Simulation summary

Ag2CoCuO4 [P2/m] / PBE0 / calculated least direct gap 2.36 eV / density 7.40 g/cm³ / energy above competing phases 55 meV/atom
Cl3La3N2 [Cmcm] / derived from HSE06, and from the study of self-trapping (r2SCAN+rVV10, with the carrier's self-interaction removed), with any spin-orbit correction / calculated band gap, with any spin-orbit shift, less the depth of the self-trapped hole's level 1.62 eV
CoGa3Lu2 [P-3m1] / r2SCAN+rVV10 / shear modulus 66 GPa / Young's modulus 162 GPa
AuLaSc [P4/nmm] / r2SCAN+rVV10 / calculated band gap 0.0 eV
ZnInAsSe [R3m] / r2SCAN's bands and phonons, by Fröhlich's formula / Fröhlich coupling α of the more strongly coupled carrier, with r2SCAN's phonons 0.4
HgMgSSe [R3m] / DFT (r2SCAN) / net magnetic moment 0.0 μB per atom
InIrO4(110) [P2/c], slab: large / DFT (r2SCAN) / adsorption energy of O by r2SCAN 2.383 eV / adsorption energy of OOH by r2SCAN 3.50 eV / adsorption energy of O less that of OOH by r2SCAN -1.11 eV
InMgPSe [R3m] / r2SCAN+rVV10 / bulk modulus 60 GPa
ZrNbB2 [Amm2] / DFT (r2SCAN) / density 6.86 g/cm³ / energy above competing phases 46 meV/atom / cohesive energy 6.91 eV/atom / states at Fermi level 0.35 per eV per atom
C3TaZr2 [Pnma] / DFT (r2SCAN) / net magnetic moment 0.0 μB per atom
PtC4O2N2H10Cl2 [P-1] / r2SCAN+rVV10 / bulk modulus 15 GPa
germanium ditelluride (GeTe2) [P-3m1] / r2SCAN+rVV10 / density 6.67 g/cm³ / energy above competing phases 97 meV/atom / cohesive energy 2.95 eV/atom / states at Fermi level 0.51 per eV per atom
B144Mg15N16Sr [R3m] / hybrid DFT (HSE06) / calculated band gap 2.2 eV
Al4GeS4 [F-43m] / DFT (r2SCAN) / bulk modulus 33 GPa
HfAu2Zn [Fm-3m] / DFT (r2SCAN) / shear modulus 21 GPa / Young's modulus 61 GPa
Si4Zr5(101) [Pnma] / DFT (r2SCAN) / surface energy 1.9 J/m²